According to DFT (PBEsol), Ca2Ge2TeSe3 (Pm) has a theoretical band gap of 1.31 eV.
According to hybrid DFT (HSE06), ScAgSeTe (R-3m) (at p = 1 GPa) has a theoretical band gap of 1.75 eV.
According to r²SCANh, the strontium yttrium telluride SrY2Te4 (P2/m) has a theoretical band gap of 1.53 eV.
According to M11-L, chalcopyrite ZnSiAs2 (at p = 1.5 GPa) has a theoretical band gap of 1.82 eV. In experiments on ZnSiAs2 (chalcopyrite, I-42d) at ambient pressure, the band gap is 1.7 eV (300 K, direct).